Calculated properties

formula	space group	system	functional	remark	result
tetragonal ZnPbP2	#115	-	PET-MAD-S 1.6 (machine-learned potential)	without LO-TO splitting	top optical phonon 302 cm-1
MgTe	F-43m	-	r2SCAN	-	mean lattice thermal conductivity at 300 K 19.14 W/(m K); mean lattice thermal conductivity at 300 K with a single isotope of each element 20.32 W/(m K)
cubic ScAuZnAl	#216	-	BEEF-vdW	-	density of states within about 0.2 eV of the Fermi level 0.304 states/eV per atom; mean Fermi velocity 7.879 10⁵ m/s; Drude plasma energy (mean over directions) 5.562 eV; resistivity times mean free path, ρλ (mean over directions) 13.23 10⁻¹⁶ Ω m²
monoclinic PtAu5	#12	at 4 GPa	PET-MAD-S 1.6 (machine-learned potential)	-	volume 16.9 Å³/atom